Relaxed structures from a DFT study of interstitial La at the perfect screw dislocation in Si (Fd-3m)

They can include metastable forms and reference structures, such as a clean host or a free molecule. Learned potentials proposed many of the starting structures, and made any amorphous part.

The defect in the dipole's cell (LaSi576, charge +1), relaxed in r2SCAN:
577
Lattice="20.3435 -18.8596 1.9249 19.8426 18.8596 -1.9245 0 0 15.3992" pbc="T T T"
Si 28.882 9.815 -0.863
Si 13.279 8.953 -0.704
Si 26.646 9.077 -0.668
Si 13.274 6.599 -0.629
Si 26.645 6.725 -0.644
Si 15.504 9.742 -0.566
Si 15.513 12.092 -0.561
Si 24.404 13.016 -0.554
Si 17.756 5.862 -0.453
Si 24.431 5.923 -0.465
Si 19.966 9.03 -0.485
Si 22.183 9.843 -0.507
Si 22.184 12.201 -0.481
Si 17.724 12.914 -0.471
Si 19.971 6.675 -0.425
Si 17.715 15.269 -0.37
Si 17.78 3.509 -0.304
Si 24.463 3.568 -0.31
Si 19.924 16.091 -0.327
Si 22.245 2.757 -0.246
Si 30.929 3.887 -0.17
Si 19.869 18.442 -0.104
Si 15.733 0.353 -0.022
Si 22.289 0.404 -0.037
Si 34.54 3.44 0.011
Si 13.569 -0.462 0.052
Si 26.648 -0.386 0.053
Si 5.603 0.447 0.064
Si 28.764 0.542 0.261
Si 5.491 2.788 0.333
Si 24.64 -3.514 0.4
Si 13.501 -2.821 0.365
Si 26.867 -2.715 0.54
Si 7.722 3.507 0.593
Si 11.299 -6.024 0.739
Si 11.315 -3.705 0.654
Si 7.708 5.88 0.691
Si 29.135 -6.681 0.823
Si 9.922 6.647 1.042
Si 9.92 9.01 0.959
Si 9.048 -6.681 1.089
Si 31.353 -5.919 1.146
Si 29.976 6.744 1.092
Si 29.987 9.093 1.068
Si 31.337 -3.544 1.212
Si 12.155 9.753 1.173
Si 12.205 2.671 1.347
Si 14.405 5.834 1.344
Si 27.728 6.032 1.303
Si 25.529 9.86 1.29
Si 25.537 12.224 1.323
Si 14.381 12.893 1.328
Si 33.58 -2.853 1.382
Si 6.761 -2.65 1.381
Si 16.629 6.626 1.444
Si 16.626 8.979 1.378
Si 23.306 9.065 1.404
Si 18.842 9.792 1.434
Si 4.545 -3.482 1.494
Si 14.423 3.477 1.496
Si 27.674 3.711 1.481
Si 21.092 5.895 1.51
Si 23.308 6.708 1.458
Si 18.841 12.147 1.453
Si 21.056 12.96 1.461
Si 10.289 -0.55 1.6
Si 33.542 -0.509 1.57
Si 21.107 3.539 1.649
Si 21.038 15.313 1.574
La 31.216 1.835 1.722
Si 18.902 2.721 1.652
Si 25.51 2.793 1.675
Si 35.74 0.337 1.782
Si 23.324 -0.398 1.949
Si 12.407 0.349 1.885
Si 2.21 0.412 1.871
Si 18.984 0.372 1.918
Si 25.487 0.428 1.895
Si 16.778 -0.444 1.962
Si 6.683 -0.329 2.012
Si 35.587 2.684 2.01
Si 19.204 -16.138 2.104
Si 21.4 -15.312 2.158
Si 21.27 -3.557 2.214
Si 16.828 -2.797 2.19
Si 21.346 -12.959 2.309
Si 16.855 -12.255 2.349
Si 19.076 -6.72 2.336
Si 21.296 -5.912 2.347
Si 14.616 -3.599 2.295
Si 23.481 -2.741 2.264
Si 4.373 3.574 2.26
Si 14.621 -13.077 2.431
Si 23.563 -12.153 2.391
Si 16.854 -9.89 2.417
Si 23.559 -9.797 2.43
Si 19.08 -9.078 2.372
Si 14.625 -5.954 2.427
Si 25.782 -6.638 2.508
Si 10.153 -2.769 2.518
Si 25.779 -8.993 2.569
Si 28.028 -3.509 2.579
Si 8.821 2.868 2.639
Si 12.393 -9.092 2.656
Si 12.409 -6.743 2.652
Si 28.02 -5.878 2.692
Si 28.72 0.541 2.937
Si 8.717 0.565 2.921
Si 11.057 5.844 3.036
Si 31.088 5.914 2.999
Si 28.845 9.917 2.999
Si 32.503 -6.755 3.074
Si 7.922 -5.843 3.064
Si 13.274 8.988 3.148
Si 7.941 -3.48 3.159
Si 30.246 -2.796 3.172
Si 11.065 3.478 3.178
Si 13.281 6.626 3.225
Si 26.631 9.11 3.213
Si 34.722 -3.61 3.331
Si 26.618 6.755 3.263
Si 15.502 9.765 3.275
Si 22.184 9.834 3.339
Si 15.501 12.12 3.276
Si 24.404 13.002 3.282
Si 28.699 2.874 3.429
Si 17.754 5.851 3.394
Si 24.405 5.942 3.398
Si 19.969 6.666 3.421
Si 19.967 9.022 3.361
Si 22.186 12.19 3.363
Si 17.718 12.926 3.375
Si 36.932 -2.8 3.478
Si 3.401 -2.72 3.469
Si 15.562 2.688 3.48
Si 17.777 3.497 3.542
Si 17.704 15.282 3.474
Si 19.915 16.098 3.52
Si 22.186 2.757 3.612
Si 24.371 3.587 3.556
Si 36.896 -0.445 3.684
Si 32.612 0.14 3.706
Si 3.254 -0.38 3.787
Si 26.7 -0.376 3.789
Si 15.606 0.347 3.836
Si 39.099 0.374 3.763
Si 19.853 18.449 3.763
Si 13.381 -0.464 3.933
Si 20.09 -0.421 3.874
Si 5.415 0.439 3.879
Si 22.276 0.405 3.861
Si 17.992 -15.363 4.007
Si 22.513 -16.099 4.06
Si 17.942 -3.588 4.13
Si 20.153 -2.773 4.111
Si 30.407 -0.593 4.107
Si 34.556 3.44 4.061
Si 30.799 3.791 4.058
Si 17.986 -13.012 4.246
Si 20.211 -12.197 4.242
Si 13.49 -2.807 4.213
Si 5.488 2.796 4.181
Si 24.686 -12.934 4.317
Si 20.206 -9.84 4.296
Si 22.431 -9.032 4.34
Si 15.741 -6.751 4.336
Si 22.426 -6.674 4.296
Si 17.96 -5.945 4.256
Si 24.621 -3.506 4.251
Si 15.733 -9.114 4.365
Si 24.65 -5.867 4.392
Si 26.848 -2.701 4.378
Si 13.495 -12.294 4.456
Si 26.908 -12.155 4.494
Si 13.508 -9.923 4.52
Si 26.905 -9.801 4.509
Si 11.256 -3.519 4.467
Si 7.668 3.684 4.478
Si 11.256 -5.89 4.575
Si 32.555 2.325 4.579
Si 7.669 6.001 4.556
Si 29.141 -6.695 4.68
Si 29.134 -9.053 4.755
Si 9.925 9.016 4.81
Si 9.92 6.659 4.887
Si 29.943 6.84 4.895
Si 29.962 9.161 4.882
Si 9.025 -6.601 4.953
Si 31.394 -6.032 4.987
Si 31.417 -3.712 5.048
Si 12.155 9.762 5.049
Si 6.775 -2.69 5.201
Si 12.217 2.642 5.224
Si 14.406 5.822 5.19
Si 27.752 5.941 5.153
Si 16.627 8.98 5.217
Si 25.508 9.894 5.152
Si 25.518 12.245 5.186
Si 14.395 12.862 5.205
Si 4.555 -3.501 5.33
Si 33.635 -2.899 5.286
Si 14.434 3.461 5.35
Si 16.629 6.624 5.289
Si 23.291 6.716 5.322
Si 23.296 9.072 5.263
Si 18.846 9.792 5.279
Si 18.846 12.149 5.294
Si 21.064 12.963 5.304
Si 8.7 0.531 5.439
Si 27.585 3.563 5.368
Si 21.08 5.9 5.367
Si 21.05 15.319 5.413
Si 18.89 2.723 5.511
Si 25.419 2.782 5.512
Si 21.09 3.546 5.518
Si 33.737 -0.566 5.604
Si 6.579 -0.367 5.715
Si 35.865 0.347 5.664
Si 18.965 0.372 5.748
Si 25.645 0.44 5.737
Si 16.776 -0.446 5.766
Si 23.432 -0.393 5.795
Si 2.213 0.411 5.763
Si 19.139 -16.136 5.915
Si 12.305 0.32 5.879
Si 21.361 -15.321 5.982
Si 16.822 -2.795 6.03
Si 35.706 2.696 5.951
Si 14.612 -3.6 6.138
Si 21.275 -3.55 6.069
Si 23.491 -2.735 6.125
Si 4.365 3.573 6.099
Si 21.346 -12.968 6.152
Si 16.855 -12.25 6.21
Si 23.566 -12.162 6.237
Si 19.081 -9.073 6.224
Si 19.079 -6.715 6.19
Si 21.3 -5.905 6.199
Si 14.626 -13.063 6.322
Si 16.858 -9.885 6.271
Si 23.558 -9.806 6.277
Si 14.626 -5.953 6.264
Si 8.832 2.752 6.345
Si 25.786 -9.023 6.411
Si 12.401 -6.723 6.448
Si 25.782 -6.66 6.352
Si 28.014 -3.504 6.408
Si 12.384 -9.078 6.469
Si 28.009 -5.874 6.535
Si 10.162 -2.879 6.514
Si 30.836 3.761 6.511
Si 30.381 -0.54 6.62
Si 10.269 -0.574 6.782
Si 31.067 6.067 6.768
Si 7.9 -5.827 6.945
Si 30.267 -2.86 6.882
Si 11.04 5.837 6.878
Si 28.854 9.885 6.866
Si 32.504 -6.744 6.97
Si 11.034 3.471 7
Si 13.281 8.952 6.993
Si 26.629 9.106 7.041
Si 7.909 -3.47 7.051
Si 13.276 6.598 7.069
Si 26.616 6.757 7.073
Si 15.509 9.733 7.127
Si 15.521 12.08 7.129
Si 24.402 13.019 7.149
Si 34.746 -3.656 7.215
Si 17.756 5.863 7.248
Si 24.408 5.936 7.245
Si 19.965 9.031 7.216
Si 22.182 9.846 7.197
Si 22.183 12.203 7.22
Si 17.73 12.909 7.224
Si 36.942 -2.81 7.342
Si 3.422 -2.722 7.308
Si 15.575 2.696 7.343
Si 28.773 2.838 7.253
Si 19.97 6.676 7.28
Si 17.726 15.264 7.32
Si 32.441 0.385 7.351
Si 17.782 3.511 7.404
Si 24.379 3.582 7.437
Si 19.932 16.087 7.367
Si 22.19 2.758 7.475
Si 36.915 -0.458 7.577
Si 3.389 -0.378 7.641
Si 39.099 0.371 7.637
Si 19.887 18.439 7.585
Si 20.072 -0.417 7.706
Si 15.735 0.355 7.679
Si 22.274 0.405 7.676
Si 13.571 -0.459 7.752
Si 26.673 -0.362 7.754
Si 5.609 0.443 7.758
Si 22.498 -16.095 7.893
Si 18.07 -15.355 7.902
Si 34.516 3.483 7.913
Si 17.937 -3.576 7.977
Si 20.148 -2.767 7.958
Si 28.795 0.565 7.996
Si 32.267 2.695 8.042
Si 5.497 2.787 8.02
Si 18.012 -13.003 8.096
Si 20.227 -12.188 8.087
Si 20.215 -9.834 8.144
Si 22.431 -6.672 8.144
Si 17.96 -5.931 8.105
Si 24.642 -3.512 8.101
Si 13.503 -2.816 8.064
Si 24.688 -12.933 8.173
Si 15.743 -9.086 8.212
Si 22.437 -9.028 8.187
Si 15.74 -6.73 8.185
Si 24.655 -5.87 8.237
Si 26.864 -2.697 8.24
Si 13.497 -12.216 8.308
Si 7.725 3.507 8.285
Si 26.902 -12.134 8.39
Si 13.512 -9.855 8.363
Si 26.904 -9.785 8.385
Si 11.298 -6.015 8.441
Si 11.316 -3.697 8.355
Si 7.709 5.879 8.388
Si 29.142 -6.68 8.522
Si 29.14 -9.044 8.604
Si 9.923 6.645 8.74
Si 9.921 9.007 8.657
Si 29.998 9.103 8.743
Si 9.035 -6.63 8.808
Si 31.359 -5.913 8.844
Si 29.982 6.76 8.762
Si 31.365 -3.538 8.912
Si 12.156 9.749 8.871
Si 12.204 2.671 9.049
Si 14.405 5.834 9.045
Si 27.737 6.042 8.989
Si 25.524 9.869 9.005
Si 25.533 12.232 9.033
Si 14.393 12.862 9.021
Si 33.608 -2.836 9.098
Si 6.761 -2.651 9.086
Si 27.702 3.726 9.143
Si 16.628 6.625 9.147
Si 16.626 8.977 9.078
Si 23.302 9.071 9.114
Si 18.842 9.792 9.136
Si 4.544 -3.479 9.195
Si 14.422 3.477 9.199
Si 21.09 5.897 9.22
Si 23.303 6.714 9.173
Si 18.841 12.146 9.153
Si 21.056 12.96 9.163
Si 10.288 -0.548 9.302
Si 33.532 -0.491 9.277
Si 25.536 2.801 9.349
Si 21.038 15.313 9.276
Si 18.899 2.724 9.371
Si 21.101 3.542 9.382
Si 35.747 0.34 9.484
Si 23.339 -0.389 9.649
Si 12.408 0.349 9.586
Si 2.225 0.41 9.563
Si 18.984 0.374 9.625
Si 25.504 0.435 9.594
Si 16.778 -0.442 9.665
Si 6.682 -0.329 9.714
Si 35.748 2.698 9.729
Si 19.22 -16.135 9.778
Si 21.413 -15.309 9.839
Si 21.276 -3.55 9.914
Si 16.83 -2.794 9.891
Si 4.388 3.574 9.949
Si 21.351 -12.957 10.003
Si 16.881 -12.226 10.048
Si 19.083 -6.709 10.035
Si 21.302 -5.903 10.046
Si 14.617 -3.595 9.995
Si 23.487 -2.733 9.963
Si 14.656 -13.026 10.149
Si 23.567 -12.151 10.087
Si 16.869 -9.868 10.115
Si 23.562 -9.795 10.127
Si 19.091 -9.065 10.07
Si 14.629 -5.948 10.125
Si 25.786 -6.635 10.206
Si 10.152 -2.766 10.221
Si 25.781 -8.99 10.266
Si 12.412 -6.735 10.35
Si 28.041 -3.504 10.27
Si 8.815 2.869 10.339
Si 12.404 -9.081 10.351
Si 28.024 -5.873 10.387
Si 31.202 3.48 10.36
Si 28.811 0.575 10.517
Si 31.166 5.846 10.548
Si 8.714 0.566 10.623
Si 11.055 5.843 10.736
Si 28.868 9.878 10.705
Si 32.506 -6.76 10.769
Si 7.918 -5.831 10.789
Si 13.272 8.986 10.848
Si 7.939 -3.47 10.874
Si 30.261 -2.79 10.861
Si 28.959 2.867 10.916
Si 11.06 3.478 10.878
Si 13.278 6.625 10.925
Si 26.643 9.099 10.915
Si 34.748 -3.654 11.007
Si 26.639 6.743 10.96
Si 15.502 9.757 10.978
Si 22.181 9.836 11.047
Si 15.503 12.109 10.978
Si 24.401 13.004 10.99
Si 17.752 5.853 11.099
Si 24.425 5.937 11.099
Si 19.967 6.668 11.128
Si 19.964 9.024 11.066
Si 22.183 12.192 11.069
Si 17.719 12.921 11.077
Si 36.948 -2.814 11.171
Si 3.401 -2.72 11.172
Si 15.558 2.688 11.185
Si 17.707 15.277 11.175
Si 19.915 16.096 11.225
Si 32.612 0.217 11.325
Si 22.238 2.761 11.324
Si 17.771 3.499 11.253
Si 24.445 3.582 11.265
Si 36.932 -0.46 11.356
Si 3.254 -0.38 11.489
Si 26.789 -0.343 11.451
Si 15.605 0.347 11.538
Si 39.129 0.368 11.453
Si 19.856 18.446 11.466
Si 13.38 -0.466 11.635
Si 20.102 -0.413 11.577
Si 5.415 0.439 11.582
Si 22.292 0.409 11.562
Si 22.534 -16.099 11.739
Si 18.102 -15.345 11.71
Si 30.442 -0.559 11.725
Si 34.74 3.483 11.72
Si 17.949 -3.579 11.83
Si 20.161 -2.764 11.811
Si 18.016 -12.994 11.942
Si 20.233 -12.183 11.941
Si 24.638 -3.495 11.944
Si 13.489 -2.809 11.913
Si 32.654 2.487 11.92
Si 5.484 2.795 11.883
Si 24.688 -12.935 12.014
Si 20.219 -9.827 11.995
Si 22.441 -9.023 12.039
Si 15.752 -6.734 12.035
Si 22.435 -6.665 11.993
Si 17.97 -5.933 11.956
Si 13.539 -12.242 12.14
Si 15.755 -9.091 12.064
Si 24.658 -5.857 12.088
Si 26.859 -2.675 12.055
Si 26.909 -12.155 12.192
Si 13.534 -9.889 12.219
Si 26.905 -9.802 12.207
Si 11.256 -3.521 12.167
Si 7.664 3.683 12.179
Si 11.258 -5.893 12.275
Si 7.666 6 12.256
Si 29.139 -6.7 12.375
Si 29.133 -9.056 12.452
Si 30.009 6.664 12.523
Si 9.922 9.015 12.51
Si 30.008 9.03 12.55
Si 9.918 6.659 12.587
Si 9.036 -6.628 12.659
Si 31.392 -6.042 12.683
Si 31.409 -3.725 12.733
Si 27.795 5.899 12.83
Si 12.153 9.76 12.75
Si 33.647 -2.966 12.945
Si 6.771 -2.686 12.91
Si 12.209 2.641 12.925
Si 14.402 5.822 12.891
Si 16.623 8.982 12.923
Si 25.517 9.882 12.851
Si 25.523 12.235 12.886
Si 14.392 12.855 12.906
Si 4.552 -3.499 13.036
Si 27.855 3.527 12.954
Si 16.625 6.625 12.993
Si 23.303 6.709 13.018
Si 23.303 9.066 12.963
Si 18.841 9.794 12.983
Si 18.842 12.151 12.999
Si 21.06 12.965 13.009
Si 33.802 -0.652 13.11
Si 8.696 0.531 13.143
Si 14.425 3.46 13.051
Si 21.09 5.898 13.066
Si 21.045 15.321 13.119
Si 18.904 2.723 13.211
Si 25.613 2.789 13.179
Si 21.113 3.543 13.216
Si 35.901 0.32 13.33
Si 6.575 -0.364 13.422
Si 18.968 0.372 13.447
Si 25.698 0.439 13.396
Si 16.778 -0.446 13.466
Si 23.468 -0.38 13.488
Si 2.213 0.41 13.468
Si 19.233 -16.138 13.601
Si 12.301 0.318 13.579
Si 35.864 2.68 13.582
Si 21.425 -15.317 13.676
Si 16.823 -2.795 13.731
Si 14.612 -3.603 13.839
Si 21.289 -3.539 13.767
Si 23.507 -2.724 13.818
Si 4.368 3.573 13.81
Si 21.358 -12.964 13.852
Si 16.889 -12.221 13.905
Si 23.574 -12.158 13.938
Si 19.098 -9.058 13.924
Si 19.09 -6.702 13.889
Si 21.311 -5.895 13.897
Si 14.671 -13.036 14.002
Si 16.876 -9.863 13.972
Si 23.561 -9.803 13.977
Si 25.78 -6.661 14.05
Si 14.627 -5.957 13.965
Si 8.825 2.753 14.048
Si 25.788 -9.023 14.11
Si 12.4 -6.73 14.148
Si 28.002 -3.512 14.089
Si 12.395 -9.086 14.164
Si 28.005 -5.879 14.23
Si 10.162 -2.883 14.214
Si 30.354 -0.582 14.251
Si 32.575 2.526 14.331
Si 10.267 -0.578 14.482
Si 31.101 6.041 14.475
Si 7.907 -5.844 14.643
Si 30.251 -2.887 14.573
Si 11.037 5.838 14.579
Si 32.499 -6.747 14.67
Si 11.029 3.472 14.702
Si 7.913 -3.482 14.751
Si 34.742 -3.664 14.905
Si 32.529 0.185 14.856
Si 36.938 -2.818 15.044
Si 3.417 -2.72 15.013
Si 15.573 2.694 15.037
Si 28.815 2.851 15.022
Si 36.91 -0.467 15.27
Si 3.382 -0.377 15.349
Si 39.091 0.37 15.34
Si 20.081 -0.415 15.401
Si 22.505 -16.096 15.611
Si 18.179 -15.346 15.57
Si 17.941 -3.575 15.676
Si 20.153 -2.765 15.655
Si 18.023 -13 15.794
Si 20.235 -12.184 15.79
Si 20.22 -9.83 15.846
Si 22.432 -6.671 15.845
Si 17.962 -5.93 15.805
Si 24.687 -12.933 15.876
Si 15.746 -9.085 15.914
Si 22.441 -9.026 15.888
Si 15.742 -6.73 15.887
Si 24.656 -5.873 15.937
Si 13.52 -12.214 15.992
Si 26.901 -12.135 16.092
Si 13.514 -9.853 16.063
Si 26.902 -9.785 16.086
Si 29.137 -9.044 16.305
